Computed values

With r2SCAN+rVV10//rev-vdW-DF2, we obtain for solid Cu3(C5HF6N2)3 (C5HF6N2 has SMILES FC(F)(F)c1cc(C(F)(F)F)[n-]n1) (molecular crystal, space group P-1, 2 formula units per primitive cell) (remark: the same calculation in rev-vdW-DF2 missed its lab check on differences between like compounds; melting and decomposition are ignored; a very soft mode may overstate the entropy and pressure) a common logarithm of the equilibrium vapor pressure in Pa at 125 °C of -5.2, a common logarithm of the equilibrium vapor pressure in Pa at 175 °C of -2.4 and a common logarithm of the equilibrium vapor pressure in Pa at 225 °C of -0.2. With DD-r2SCAN + one-dimensional multiphonon theory with HSE06 coupling, we obtain for a vacancy of In next to interstitial H in InGaZnO4 [P2/m] (with its cations ordered, on the In site with 6 O neighbours at a mean 2.19 Å, net spin 1 μB at charge +1 and 0 μB at charge 0) (remark: one charge is never the lowest (negative U); such values missed their lab check badly, and real capture can be far faster) a direct NMP electron capture cross section, 300 K, charge state +1 of 1.8e-14 cm². Calculations on gaseous MgCp(NHtBu) (name: (tert-butylamido)(cyclopentadienyl)magnesium) with ωB97X-D3(BJ) yield a zero point energy (ZPE) of 6.055 eV. Calculations on the reactant complex of the gas-phase abstraction Ru(cymene)(chd) + OH → Ru(cyclo[C(CH(CH2)(CH3))CHCHC(CH3)CHCH])(chd) + H2O (doublet; chd: 1,3-cyclohexadiene, cymene: p-cymene) with ωB97M-V//ωB97X-D3(BJ) (remark: not checked against measurements) yield an enthalpy relative to the separated reactants at 298 K of -127.9 kJ mol⁻¹. With RPBE on rescaled r2SCAN geometries, we obtain for the He_i defect in ZrSi2 [Cmcm] (under 1 bar of He, if no compound forms) (remark: not checked against measurements) a log₁₀ solubility of He (He/host atomic ratio) at 100 °C of -50.2, a log₁₀ solubility of He (He/host atomic ratio) at 400 °C of -31.0 and a log₁₀ solubility of He (He/host atomic ratio) at 800 °C of -22.0. Calculations on Ni/Al(110) (single adatom) with transition-state theory on PBEsol with r2SCAN+rVV10's prefactor (remark: the same calculation in r2SCAN+rVV10 missed its lab check on barriers; the adatom is metastable, as it's lower once it enters or rearranges the surface) yield a hopping rate per path in the easiest direction at 25 °C of 63 s⁻¹, a hopping rate per path in the easiest direction at 100 °C of 9500 s⁻¹, a hopping rate per path in the easiest direction at 250 °C of 2.9e+06 s⁻¹ and a hopping rate per path in the easiest direction at 400 °C of 6.8e+07 s⁻¹. Calculations on the Zn_Ga–Fe_Ga pair in GaN (charge -1, spin 5/2, about Cs symmetry, nucleus: Ga with 4 N at 1.91 to 1.96 Å, 3.19 Å from the atom with the most spin, mean of 2 alike) with PBEsol on HSE06 geometries yield an e²qQ/h for ⁶⁹Ga of -10.6 MHz and a net unpaired spin inside the atomic Voronoi polyhedron of 0.013 electrons. Calculations on the hydrogen-transfer step H2O* + Me-amd* → OH* + HMe-amd* over Co(0001) (HMe-amd: N,N'-dimethylacetamidine, Me-amd: N,N'-dimethylacetamidinate) with rev-vdW-DF2 yield an O-H bond length in the transition state (breaking bond) of 1.26 Å, a r(N···H) of the newly forming bond in the transition structure of 1.24 Å, an imaginary frequency of the transition state (magnitude, rigid slab) of 806 1/cm, a net Bader charge on the adsorbate in the activated complex of -0.71 e and a change in forward activation energy on including zero-point energy of -0.10 eV. With HSE, we obtain for the Fe_Ti defect in rutile (TiO2) (charge -1, spin 5/2, about D2h symmetry, nucleus: O with 3 Ti at 1.95 to 1.98 Å, 4.52 Å from the atom with the most spin, mean of 2 alike) a ¹⁷O principal hyperfine coupling constant (smallest in magnitude) of -0.04 MHz, an intermediate-magnitude principal value of the ¹⁷O hyperfine tensor of -0.08 MHz, an oxygen-17 hyperfine interaction tensor eigenvalue farthest from zero of -0.58 MHz and an A_iso^core(¹⁷O) of 0.02 MHz. Calculations on an O₂Si≡Si• centre near the SiO2/Si(111) interface (1.4 Å into the amorphous SiO2 from interface 1, total charge 0, reaction: Si• + HCl → Si-Cl + H) with r2SCAN + harmonic transition-state theory (remark: one path at one site in one model; the released atom ends up bonded, not free; more than one step, with one saddle converged; only H's modes are counted; no tunnelling; not checked against measurements) yield a hydrogen-to-deuterium isotope effect on the backward reaction rate at 125 °C of 3.3 and a hydrogen-to-deuterium isotope effect on the backward reaction rate at 400 °C of 2.0. Calculations on a substitutional silicon defect (Si_C) near the SiO2-on-SiC interface (4H polytype, (1-100) plane) (1.9 Å into the 4H-SiC from interface 1, at a site bonded to 4 Si, Fermi level at the VBM of 4H-SiC, against Si and graphite) with HISS (remark: one site in one model; not checked against measurements) yield a formation energy for a defect charge of +2 of 4.10 eV, a formation energy for a defect charge of +1 of 3.70 eV and a formation energy for a defect charge of 0 of 4.12 eV. Calculations on an O atom (bonded to 3 Ga; 2.85 Å from the defect) at an O vacancy holding two H (charge 0; as two H on metals; the missing O was bonded to 1 In, 1 Ga and 1 Zn; nearest metals Ga at 1.7 Å, Zn at 2.1 Å, In at 2.3 Å, Ga at 3.3 Å and Ga at 3.7 Å) in a-In–Ga–Zn–O with cation ratio In:Ga:Zn = 1:4:1 with r²SCAN (remark: not checked against measurements; a learned potential made the glass; with the core hole its sign may differ) yield an initial-state O 1s binding energy relative to the average for oxygen in the defect-free film of -0.21 eV and an initial-state oxygen 1s core-electron binding energy minus that of the same atom without the defect of 0.08 eV. Calculations on K/Ta co-doped perovskite CaTiO3 (2 K_Ca + 2 Ta_Ti per 8 f.u.) (one quasi-random cell, stress-free, space group Cc, pseudocubic axes a ≤ b ≤ c) with PBEsol on r2SCAN+rVV10 geometries (remark: not checked against measurements) yield a mean O Born charge Z* parallel to a of -3.06 e, an average Born effective charge of O along the b axis of -3.06 e and an average Born effective charge of O along the c axis of -2.85 e. With r2SCAN on r2SCAN+rVV10 geometries, we obtain for the reaction In-O + HBr → In-Br + H-O of one molecule with one In-O bond in glassy In2O3 (at one 2.06 Å bond picked for a low transition state, with the attacked In bonded to 5 O, and the leaving O to 3 In at angles of 119° and 122° to the bond) (remark: the same calculation in r2SCAN+rVV10 missed its lab check on reaction energies; a learned potential made the glass; other bonds change too; the search is unsure in glasses with a metal; the molecule falls apart with no barrier; the attacked bond doesn't fully break; includes a lasting rearrangement of the glass) an energy of the product minus that of the free molecule plus the empty glass of 0.71 eV. Calculations on a Cl atom (in ClMoO2; bonded to Mo; accepting 2 H bonds from N) of the adsorbed product of the step N-H* + MoO2Cl2 → N-MoO2Cl* + HCl on θ-TaN(0001), with a full layer of NH in the places of the next N (coverage 1.12 per nm²) with PBEsol ΔSCF on r2SCAN+rVV10 geometries (remark: not checked against measurements; an idealized termination; the program warned about the relaxation's electronic state; the slab is probably too thin, so it may be 0.4 eV off; the product may have lower forms) yield a Cl 2p3/2 binding energy shift relative to Cl bonded to Mo in gas-phase MoO2Cl2 (work function of the adsorbate-free surface added) of -4.54 eV. Calculations on B solute at the Σ13 (431)/[-111] symmetrical tilt grain boundary of bcc W (one solute atom per 1.02 nm²) with GGA-PBEsol (remark: only its sign in r2SCAN was checked against measurements) yield a Rice-Wang change in cleavage work per impurity atom (negative when embrittling), impurity left in place on cleavage of 0.70 eV.